We ran r²SCAN shifted to the HSE06 gap on CeLi2S3 in C2/c and found that its theoretical absorption onset energy minus bandgap is 0.26 eV, its direct optical absorption onset E_onset at 10 μm⁻¹ is 2.44 eV, its optical absorption coefficient for vertical transitions at a wavelength of 589 nm is 0.00 per μm and its limiting efficiency of a 0.5-micrometre-thick solar cell based on the direct absorption spectrum is 14.3 %.
When PdRhSe4 in P2/m is calculated with r²SCAN+rVV10, the absorption cross section per unit volume of a small sphere in water from 400 to 700 nm is 14 μm²/μm³ and the absorption cross section per unit volume of a small sphere in water from 700 to 1350 nm is 4.5 μm²/μm³.